Simulation summary

hafnium tungsten titanium oxide (HfWTi<sub>2</sub>O<sub>8</sub>) (Pm), +1% equibiaxial strain in (001) / SevenNet-0 (machine-learned potential) / energy relative to the unstrained cell 1.513 meV/atom / mean in-plane stress, positive in tension 2.105 GPa
ordered In<sub>0.2</sub>Ga<sub>0.8</sub>N (R3m) / GFN1-xTB (tight binding) / elastic constant C44 42.83 GPa